At the r2SCAN level, BFe₃Ga in C2/m shows a largest local moment of 2.71 Bohr magnetons, a spontaneous magnetization of 0.00 T, an absolute spin polarisation at the Fermi level of 0.00 % and a min(E_non-FM) − EFM of -11 meV per magnetic atom. According to r2SCAN+rVV10, InSbTe₃ in P2₁/m has a density of 6.36 g/cm³, an atomisation energy per atom of 2.85 eV/atom and a density of states at the Fermi level of 0.085 per eV per atom.